First-principles data

We ran r²SCAN+D3(BJ) on BaPbCl [R-3m] and found that its ρ is 6.039 g/cm3, its mean nearest-neighbour (NN) spacing is 3.102 Å, its cell parameter a is 4.949 Å, its c lattice constant is 29.55 Å and its average Cl-site bond length (3 nearest neighbors) is 3.095 Å. When monoclinic silver antimony disulfide [C2/c] (under biaxial strain of -1.2% in the (100) plane) is calculated with r²SCAN (remark: doubtful), the hole effective mass (harmonic mean over directions) is 1.153 mₑ. When TaW₂Ti₄Cr₂ [C2/m] is calculated with MACE-MPA-0 (machine-learned potential), the cell volume per atom is 15.5 Å^3/atom. When SrAg2GeS3Se [P21] is calculated with GGA-PBEsol (remark: doubtful: the gap is so narrow that the bands may be inverted), the electron effective mass is 0.24 mₑ. We ran SevenNet-l3i5 (machine-learned potential) on RhPdBi [P4/nmm] (remark: doubtful: the cell is unstable against strain in DFT) and found that its elastic stiffness c44 is 13.98 GPa, its Poisson's ratio ν_H in the Hill approximation is 0.414, its longitudinal acoustic velocity (polycrystalline average) is 3.535 km s⁻¹, its shear sound speed (polycrystalline) is 1.355 km s⁻¹ and its Debye temperature Θ_D from the average sound velocity is 170.6 K. We ran WC on Rb2CuNiCl6 [P-3m1] and found that its calculated bandgap energy is 0.00 eV. When Cd₆Zn [R-3] is calculated with GGA-PBEsol, the cell volume per atom is 20.4 Å^3/atom. When SnGeSi₈ [Imm2] is calculated with GGA-PBEsol, the formation energy from the elements is 0.06 eV/atom. When MgPd5Ga2 [I4/mmm] (on the lattice of MgPd5Cd2) is calculated with PET-MAD-S 1.6 (machine-learned potential), the elastic stiffness c44 is 48.48 GPa, the Poisson's ratio ν_H in the Hill approximation is 0.317, the longitudinal acoustic velocity (polycrystalline average) is 3.852 km s⁻¹, the shear sound speed (polycrystalline) is 1.994 km s⁻¹ and the Debye temperature Θ_D from the average sound velocity is 263.1 K. We ran PET-OMat-S (machine-learned potential) on Hf₂GaN [P6₃/mmc] and found that its formation energy from the elements is -1.15 eV/atom. We ran GGA-PBEsol on β-manganese(II) pyrovanadate [C2/m] ((001) plane strained biaxially by -2.4%, remaining dimensions unchanged) (remark: doubtful: it relaxed to a cell whose proportions differ from the given one's by over 8%) and found that its softest optical mode frequency at q = 0 (negative if unstable) is 66.05 cm^-1. When Ca₃Y₂MoO₉ [P-3m1] is calculated with r²SCAN-L (remark: doubtful), the electron effective mass is 0.88 mₑ.